{"compound": "V7Ge", "space_group": "Pm-3, #200", "system": "In-for-Ge substitution, 1/4 substitution", "method": "vdW-DF2", "N(E) within ~0.4 eV of E_F [states/eV per atom]": 1.114}